First-principles data

LDA+U run on tetragonal K1 La1 Na1 O5 Ta1 (P4/nmm), point defect Mo(Ta), 1 out of 4 finished: net spin moment of the cell = 1.001 μB, largest spin moment on one atom = 0.873 μB
r2SCAN meta-GGA run on orthorhombic La2 Li1 Mg1 Rh2 Si4 (C222) finished: transverse speed of sound in a polycrystal = 3.120 km/s, elastic Debye temperature = 391.9 K